Q: What does PBE give for SnC3Si8 (Cm)?
A: The average distance between C and its 4 nearest neighbours is 1.966 Å.